DFT results

Crystal; Space group; Case; Functional; Remark; Result
cubic LiNi3O4 (lithium nickel oxide); Pm-3m, #221; -; r²SCAN; -; B0 207 GPa
Bi2Ge3Se6; R3m; -; r2SCAN+rVV10; -; net spin moment 0.00 μB per atom
Nb3N5; Cmcm; -; r²SCAN; -; "orientationally averaged coefficient of linear thermal expansion αL at 300 K from fully quasiharmonic r²SCAN calculations 5.5 10⁻⁶/K; degree of cancellation of the positive thermal expansivity contribution by negative-γ phonon modes at T = 300 K (r2SCAN meta-GGA) 10 %"
rhombohedral BaGe(BO3)2; R-3c, #167; -; r2SCAN+rVV10; -; net spin moment 0.00 μB per atom
monoclinic Cs4Li3MgBiTe3(001); C2/m, #12; -; HSE06, as a correction to r2SCAN+rVV10; -; "HSE06 depth of the valence band maximum below the vacuum level 2.05 eV; electron affinity χ of the lowest-energy surface calculated with HSE06 0.04 eV"
BiTe3; Cmcm; (110) surface; r2SCAN+D4; perhaps lowered by a distortion; surface energy γ 0.19 J/m2
Nd5NSe4; C2/m; -; r²SCAN; -; B0 78 GPa
orthorhombic BaPdCl4 (barium palladium chloride); Cmc21, #36; -; HSE06; -; net spin moment 0.00 μB per atom
cubic Zr3TaN4 (zirconium tantalum nitride); Pm-3m, #221; -; r²SCAN; -; net spin moment 0.00 μB per atom
orthorhombic TaNb2O7F; Pmmn, #59; -; HSE06; -; calculated Eg (direct) 4.69 eV
orthorhombic BaCuScSe3 (barium copper scandium selenide); Cmcm, #63; -; HSE06; -; heat of formation -1.72 eV atom⁻¹
trigonal CaMgZnAs2 (calcium magnesium zinc arsenide); P3m1, #156; -; HSE06; -; net spin moment 0.00 μB per atom
rhombohedral Na2SbAsO6; R3, #146; -; r2SCAN+rVV10; -; "G-modulus 51 GPa; Young's modulus E 130 GPa"
monoclinic Ca3(AsO4)2; C2/c, #15; -; r²SCAN; -; net spin moment 0.00 μB per atom
tetragonal K2Ta3Ru8In2Sn5; P4/mmm, #123; -; r2SCAN+rVV10; -; "calculated density 10.13 g/cm³; cohesive energy of the solid 5.48 eV atom⁻¹; DOS(EF) 0.223 per eV per atom"
hexagonal Ac2TeS2; P63/mmc, #194; -; r2SCAN+rVV10; -; volume per atom 33.5 A^3/atom
B2 HfIr; Pm-3m; (111) surface; PBEsol; -; workfunction 3.55 eV
MoB2O6; Pmn21; -; HSE06; -; net spin moment 0.00 μB per atom
triclinic Sr8Ca7PdO16 (strontium calcium palladium oxide); P-1, #2; -; r2SCAN0; -; volume per atom 15.3 A^3/atom
monoclinic Zn10Ti19O48 (zinc titanium oxide); C2, #5; -; HSE06; -; net spin moment 0.00 μB per atom
orthorhombic LaPt intermetallic; Cmcm, #63; face: (0 1 0); a learned potential, on slabs that it relaxed and DFT didn't; -; "mean surface energy γ of the equilibrium morphology (slabs relaxed by ML force field, not by DFT) 1.20 J/m2; Wulff area fraction of the main facet family from slabs relaxed with a machine-learning potential but not with DFT 47 %; Wulff shape flatness (MLIP-relaxed slabs, no DFT relaxation) 1.01; elongation of the equilibrium crystal shape from slabs relaxed with a machine-learned potential rather than DFT 1.08; ECS sphericity from MLFF-relaxed slabs without DFT relaxation 0.92; proportion of the equilibrium habit covered by {010} faces, based on MLP-relaxed slabs without DFT re-relaxation 21 %"
rhombohedral Pd2CuAg intermetallic; R-3m, #166; -; r²SCAN; -; "calculated density 10.86 g/cm³; formation energy ΔEcp relative to the most competing phases 26 meV/atom; cohesive energy of the solid 3.81 eV atom⁻¹; DOS(EF) 0.47 per eV per atom"
tetragonal ordered Mg0.75Cd0.25Sc2Se4; P-4m2, #115; -; r2SCAN+rVV10; -; B0 65 GPa
Sc6Zr2WC8; C2/m; -; r²SCAN; -; heat of formation -0.64 eV atom⁻¹
tetragonal SmCo2Ge2 (samarium cobalt germanide); I4/mmm, #139; -; r²SCAN; 4f moments left out; "largest atomic magnetic moment 1.02 Bohr magnetons; μ_0M_s 0.00 T; absolute spin polarisation at the Fermi level 0.00 %; magnetic energy difference ΔE = E_other − EFM (lowest-energy other order) -48 meV per magnetic atom"
Lu2O2Se; I4/mmm; -; r2SCAN+rVV10; -; "G-modulus 34 GPa; Young's modulus E 93 GPa"
hexagonal K2O2 (potassium oxide); P-62m, #189; -; r2SCAN, with faces that a learned potential relaxed and DFT didn't; -; E_form of a 5 nm particle from MLFF-relaxed slabs not re-relaxed in DFT -1.087 eV atom⁻¹
rhombohedral Ba3W2O9 (barium tungsten oxide); R-3c, #167; -; r²SCAN; -; optical dielectric constant calculated with r2SCAN 3.91
monoclinic La5Se2S5; C2/m, #12; -; r²SCAN; -; calculated band gap 0.00 eV
monoclinic Nb2Ni5Pd intermetallic; P21/m, #11; (001) face, nonmagnetic calculation; r²SCAN; -; surface energy γ 1.58 J/m2
Sm4IrTl; F-43m; (331) surface; r²SCAN; -; surface energy γ 1.09 J/m2
HfTi2CN2; P3m1; -; r²SCAN; -; net spin moment 0.00 μB per atom